Crystal; System; Functional; d(Si–Ge) at the TS (bond formed) [Å]; TS bond distance Si-H, shorter of the two bonds formed in the reaction [Å]; TS bond distance Si-H, longer of the two bonds formed in the reaction [Å]; TS bond length of the Si–Si bond that is cleaved [Å]; TS bond length of the Si–H bond that is cleaved [Å]; TS bond length of the Ge–H bond that is cleaved [Å]
H-covered Ge(001)-2×1; "reaction Si3H8(g) + H* → Si2H5* + SiH4(g) (exchange with a surface group; the molecule's Si atom gives one of its own H atoms to the leaving group, and takes the surface's) at a surface Ge atom, 2.56 nm² cell"; r²SCAN+rVV10; 3.53; 1.62; 2.07; 2.82; 1.67; 1.57